1. Cd3ZnO4 (Pmn2_1, orthorhombic), n-type conduction: r²SCAN+SOC (remark: The undoped crystal's own electrons and holes change the coefficient by 10 μV/K or more up to 10¹⁸ per cm³ at 600 K and up to 10¹⁹ at 900 K, and the second set's often at heavier doping and lower temperature too. Those values hang on the gap, and on giving electrons and holes the same relaxation time. r2SCAN usually makes a gap too narrow. HSE06 gives these bands a gap of 1.29 eV) Seebeck coefficient at 600 K (doping 1e+18 per cm³) -190 μV/K, Seebeck coefficient at 600 K (doping 1e+19 per cm³) -126 μV/K, Seebeck coefficient at 600 K (doping 1e+20 per cm³) -50 μV/K
2. ilmenite-type zinc metatitanate (R-3, rhombohedral), hole-type charge carriers: HSE06+SOC Seebeck coefficient at 600 K (doping 1e+18 per cm³) 826 μV/K, Seebeck coefficient at 600 K (doping 1e+19 per cm³) 628 μV/K, Seebeck coefficient at 600 K (doping 1e+20 per cm³) 430 μV/K, Seebeck coefficient at 600 K (doping 1e+21 per cm³) 236 μV/K
3. Ba5P4 (Cmce, orthorhombic), n-type conduction: HSE06+SOC Seebeck coefficient at 600 K (doping 1e+18 per cm³) -762 μV/K, Seebeck coefficient at 600 K (doping 1e+19 per cm³) -564 μV/K, Seebeck coefficient at 600 K (doping 1e+20 per cm³) -365 μV/K, Seebeck coefficient at 600 K (doping 1e+21 per cm³) -166 μV/K
4. Cu2ZnSnS4 (P-42m), holes: r²SCAN+SOC (remark: The undoped crystal's own electrons and holes change the coefficient by 10 μV/K or more up to 10¹⁸ per cm³ at 300 K, up to 10²⁰ at 600 K and up to 10²⁰ at 900 K, and the second set's often at heavier doping and lower temperature too. Those values, of which some even have their sign reversed, hang on the gap, and on giving electrons and holes the same relaxation time. r2SCAN usually makes a gap too narrow. HSE06 gives these bands a gap of 0.98 eV) Seebeck coefficient at 600 K (doping 1e+18 per cm³) -69 μV/K, Seebeck coefficient at 600 K (doping 1e+19 per cm³) 96 μV/K, Seebeck coefficient at 600 K (doping 1e+20 per cm³) 277 μV/K, Seebeck coefficient at 600 K (doping 1e+21 per cm³) 130 μV/K
5. ThAl4C4 (I4/m, tetragonal), n-type conduction: HSE06+SOC Seebeck coefficient at 600 K (doping 1e+18 per cm³) -199 μV/K, Seebeck coefficient at 600 K (doping 1e+19 per cm³) -356 μV/K, Seebeck coefficient at 600 K (doping 1e+20 per cm³) -214 μV/K, Seebeck coefficient at 600 K (doping 1e+21 per cm³) -50 μV/K
6. dilead silicate (P-1, triclinic), n-type conduction: r²SCAN+SOC Seebeck coefficient at 600 K (doping 1e+18 per cm³) -657 μV/K, Seebeck coefficient at 600 K (doping 1e+19 per cm³) -460 μV/K, Seebeck coefficient at 600 K (doping 1e+20 per cm³) -270 μV/K, Seebeck coefficient at 600 K (doping 1e+21 per cm³) -102 μV/K
7. inverse spinel Zn2SnO4 (Imma), holes: HSE06+SOC Seebeck coefficient at 600 K (doping 1e+18 per cm³) 774 μV/K, Seebeck coefficient at 600 K (doping 1e+19 per cm³) 576 μV/K, Seebeck coefficient at 600 K (doping 1e+20 per cm³) 377 μV/K, Seebeck coefficient at 600 K (doping 1e+21 per cm³) 173 μV/K
8. Cu2MgSiTe4 (I-42m, tetragonal), n-type conduction: HSE06+SOC Seebeck coefficient at 600 K (doping 1e+18 per cm³) -535 μV/K, Seebeck coefficient at 600 K (doping 1e+19 per cm³) -340 μV/K, Seebeck coefficient at 600 K (doping 1e+20 per cm³) -170 μV/K, Seebeck coefficient at 600 K (doping 1e+21 per cm³) -82 μV/K
9. CsDyS2 (R-3m, rhombohedral), n-type conduction: r²SCAN+SOC Seebeck coefficient at 600 K (doping 1e+18 per cm³) -603 μV/K, Seebeck coefficient at 600 K (doping 1e+19 per cm³) -405 μV/K, Seebeck coefficient at 600 K (doping 1e+20 per cm³) -215 μV/K, Seebeck coefficient at 600 K (doping 1e+21 per cm³) -70 μV/K
10. Ca2AgScTe4 (P2/m, monoclinic), hole-type charge carriers: r²SCAN+SOC (remark: The undoped crystal's own electrons and holes change the coefficient by 10 μV/K or more up to 10¹⁹ per cm³ at 600 K and up to 10²⁰ at 900 K, and the second set's often at heavier doping and lower temperature too. Those values, of which some even have their sign reversed, hang on the gap, and on giving electrons and holes the same relaxation time. r2SCAN usually makes a gap too narrow. HSE06 gives these bands a gap of 0.77 eV) Seebeck coefficient at 600 K (doping 1e+18 per cm³) 57 μV/K, Seebeck coefficient at 600 K (doping 1e+19 per cm³) 280 μV/K, Seebeck coefficient at 600 K (doping 1e+20 per cm³) 157 μV/K, Seebeck coefficient at 600 K (doping 1e+21 per cm³) 71 μV/K
11. LaMg3Bi3 (R-3), holes: HSE06+SOC Seebeck coefficient at 600 K (doping 1e+18 per cm³) 276 μV/K, Seebeck coefficient at 600 K (doping 1e+19 per cm³) 284 μV/K, Seebeck coefficient at 600 K (doping 1e+20 per cm³) 116 μV/K
12. Ca3SnF2 (Cmcm, orthorhombic), hole-type charge carriers: HSE06+SOC Seebeck coefficient at 600 K (doping 1e+18 per cm³) 676 μV/K, Seebeck coefficient at 600 K (doping 1e+19 per cm³) 478 μV/K, Seebeck coefficient at 600 K (doping 1e+20 per cm³) 283 μV/K, Seebeck coefficient at 600 K (doping 1e+21 per cm³) 108 μV/K
13. LaSb3O9 (Cmcm, orthorhombic), hole-type charge carriers: HSE06+SOC Seebeck coefficient at 600 K (doping 1e+18 per cm³) 701 μV/K, Seebeck coefficient at 600 K (doping 1e+19 per cm³) 502 μV/K, Seebeck coefficient at 600 K (doping 1e+20 per cm³) 304 μV/K, Seebeck coefficient at 600 K (doping 1e+21 per cm³) 113 μV/K
14. SrCaO2 (P4/mmm, tetragonal), n-type conduction: r²SCAN+SOC Seebeck coefficient at 600 K (doping 1e+18 per cm³) -617 μV/K, Seebeck coefficient at 600 K (doping 1e+19 per cm³) -419 μV/K, Seebeck coefficient at 600 K (doping 1e+20 per cm³) -227 μV/K, Seebeck coefficient at 600 K (doping 1e+21 per cm³) -76 μV/K
15. caesium metaphosphate (Pnma, orthorhombic), n-type conduction: HSE06+SOC Seebeck coefficient at 600 K (doping 1e+18 per cm³) -488 μV/K, Seebeck coefficient at 600 K (doping 1e+19 per cm³) -293 μV/K, Seebeck coefficient at 600 K (doping 1e+20 per cm³) -122 μV/K
16. Ag2GaBS4 (I-4, tetragonal), n-type conduction: r²SCAN+SOC Seebeck coefficient at 600 K (doping 1e+18 per cm³) -392 μV/K, Seebeck coefficient at 600 K (doping 1e+19 per cm³) -203 μV/K, Seebeck coefficient at 600 K (doping 1e+20 per cm³) -69 μV/K